{"formula": "amorphous HfO2 film surface with an areal OH density of 6.7/nm²", "case": "reaction OH* + imidazole → N2C3H3* + H2O, 1.19 nm² supercell", "xc": "optB88-vdW//r2SCAN+rVV10", "remark": "not checked against measurements; one patch of a glass that a learned potential made; other bonds change too", "reaction energy from the separated reactants to the separated products [eV]": 1.02, "byproduct desorption energy, E_des [eV]": 1.82}